With r²SCAN+D3(BJ), we obtain for ZrCr2Se8 in P-3m1 an E_f of -0.26 eV/atom.